Calculations on Ba₃CoRu₂O₉ (#164) with r2SCAN+U yield a conduction-band density-of-states effective mass of 13 m_0, a 300 K effective density of conduction-band states N_C of 1.1e+21 cm⁻³, an E(next same-spin CB) − E(lowest CB) of 0.07 eV, a hole effective mass m_p* of 5.3 m_0, a density-of-states mass m_d* for holes of 9.6 m_0 and an effective density of states in the valence band at 300 K of 7.5e+20 cm⁻³.